At the WC level, a substitutional Ga impurity at the Ta site (Ga_{Ta}) in wolframite-type ScTaO4 (space group P2/c) (1 in 4) (remark: doubtful: it includes the strain energy of another functional's geometry) shows a ΔE_sub of 8.81 eV.
According to PET-MAD-S 1.6 (machine-learned potential), a substitutional Al impurity at the Si site (Al_{Si}) in ordered Si0.5Ge0.5 (space group Pmmn) (1 in 16) has a ΔE_sub of 0.34 eV.
At the MACE-MPA-0 (machine-learned potential) level, As substituting for S (site 1 of 8) in TaW2MoS8 (space group Cm) (1 in 32) (remark: doubtful: it includes the strain energy of another functional's geometry) shows a ΔE_sub of 1.63 eV.
At the vdW-DF-cx level, Au substituting for Pd in Rh7Pd (space group Fm-3m) (1 in 4) (remark: doubtful: it includes the strain energy of another functional's geometry) shows a ΔE_sub of 0.53 eV.
According to PBEsol, La substituting for Sr in SrPdSb (space group I41md) (1 in 10) has a ΔE_sub of -0.62 eV.
According to r²SCAN, a substitutional Re impurity at the Cu site (Re_{Cu}) (site 1 of 2) in kesterite Cu2ZnGeS4 (1 in 10) has a ΔE_sub of 3.90 eV.
According to r²SCAN, a substitutional Te impurity at the S site (Te_{S}) (site 2 of 2) in La8As3PS4 (space group R-3m) (1 in 8) has a ΔE_sub of 1.54 eV.
At the r²SCAN+rVV10 level, Cr substituting for Zn in ilmenite-type ZnGeO3 (space group R-3) (1 in 8) shows a ΔE_sub of 0.38 eV.